formula, symmetry, case, theory, remark, result
Al3CoRu2, "I4/mmm, no. 139", -, DFT-r2SCAN, -, cell parameter a 4.145 Å; cell parameter along the c axis 17.69 Å
NbW5Ga2, P-4m2, -, SevenNet-l3i5 (machine-learned potential), -, formation energy from the elements -0.02 eV atom⁻¹
O2SSc6Zr3, "C2/m, no. 12", -, DFT-PBEsol, -, DOS within ~0.4 eV of EF 0.956 states/eV per atom; arithmetic mean of the Voigt and Reuss shear moduli 33.93 GPa; Young's modulus (Voigt–Reuss–Hill average) 90.43 GPa; maximum zone-centre phonon frequency ω_max of the modelled cell 454.7 cm⁻¹; mixing energy relative to Sc2ZrO and Sc2ZrS in the Cmmm structure 30.65 meV per atom; ν_VRH 0.333
Au, "Im-3m, no. 229", "Be at a substitutional site, site fraction 1/32", r2SCAN-L, -, substitutional energy 0.50 eV
C7Hf3Nb3Ti, "Cm, no. 8", "neutral C self-interstitial, supercell of 42 atoms", DFT-r2SCAN, -, DOS within ~0.4 eV of EF 0.245 states/eV per atom
Ca3Cu4Ga4, "I-43m, no. 217", -, vdW-DF3-opt1, -, DOS within ~0.4 eV of EF 0.461 states/eV per atom
Br4Cs5H, "Fmmm, no. 69", "Se on the Br site (site 2 of 2), site fraction 1/12", DFT-PBEsol, -, largest local magnetic moment (spin contribution) 0.551 Bohr magnetons
SSeTeY2, "Imm2, no. 44", -, DFT (LDA), -, volume 29.0 Å^3/atom
MoPdTa2 (110) surface, "P4/mmm, no. 123", d_slab = 11.4 Å, DFT-PBEsol, doubtful, DOS within ~0.2 eV of EF 0.743 states/eV per atom
Hf12In3Mg, "P4/mmm, no. 123", -, DFT-HSE06, -, DOS within ~0.4 eV of EF 0.685 states/eV per atom
P4W, "C2/c, no. 15", "As on the P site (next to 2 P and 2 W), site fraction 1/24", HSE12, -, DOS within ~0.4 eV of EF 0.049 states/eV per atom
Ir5MnV4, "P4/mmm, no. 123", -, AM05, doubtful, largest local magnetic moment (spin contribution) 0.984 Bohr magnetons
Ir2Al8Ge, C2/m, "Sn substituting for Al (15-fold site), 4.17% Sn", r2SCAN+SOC, -, DOS within ~0.4 eV of EF 0.211 states/eV per atom
Ga2S2Te, -, "I on the Te site in a sheet, site fraction 1/12", DFT-PBEsol, -, DOS within ~0.4 eV of EF 0.247 states/eV per atom
Mg3SeTe2 (010) surface, "Cc, no. 9", d_slab = 20.0 Å, LAK, -, EA 2.86 eV
Ag2GeMgTe4 (100) surface, "I-42m, no. 121", d_slab = 12.7 Å, DFT-HSE06, -, ionization potential (IP) 6.03 eV